Calculated properties

Within HISS, intermetallic TaW3Mo4 [Pmmm] is found to have a near-Fermi-level density of states (DOS, window half-width ≈ 0.2 eV) of 0.364 states/eV per atom.
Within DFT-PBEsol, intermetallic Mo2PtNi [Pmm2] (in the Mo2PtAg lattice) is found to have a near-Fermi-level density of states (DOS, window half-width ≈ 0.2 eV) of 0.907 states/eV per atom, a mean Fermi velocity ⟨v_F⟩ of 3.057 10⁵ m/s, a direction-averaged Drude plasma frequency of 4.681 eV and an orientation-averaged ρλ product of 9.575 10⁻¹⁶ Ω m².
intermetallic TiW2 [Fd-3m] was studied in HISS, where its near-Fermi-level density of states (DOS, window half-width ≈ 0.2 eV) equals 0.266 states/eV per atom.
Within DFT (LDA), Ga3AlN3P [P3m1] is found to have a near-Fermi-level density of states (DOS, window half-width ≈ 0.2 eV) of 0.058 states/eV per atom.
CaLaAg2As2 (calcium lanthanum silver arsenide) [P-3m1] was studied in MGGAC, where its near-Fermi-level density of states (DOS, window half-width ≈ 0.2 eV) equals 0.336 states/eV per atom.
SrCo2Si2 (strontium cobalt silicide) [I4/mmm] (in the SrCo2Ge2 lattice) was studied in DFT-PBEsol, where its near-Fermi-level density of states (DOS, window half-width ≈ 0.2 eV) equals 0.613 states/eV per atom.
Zr2Cu4ZnAl [P-3m1] (on the lattice of Zr2Ni4ZnAl) was studied in r2SCAN+rVV10, where its near-Fermi-level density of states (DOS, window half-width ≈ 0.2 eV) equals 0.437 states/eV per atom.
Within DFT-r2SCAN, intermetallic MgAl3 [Pm-3m] (in the MgGa3 lattice) is found to have a near-Fermi-level density of states (DOS, window half-width ≈ 0.2 eV) of 0.320 states/eV per atom, a direction-averaged Drude plasma frequency of 9.597 eV and an orientation-averaged ρλ product of 7.425 10⁻¹⁶ Ω m².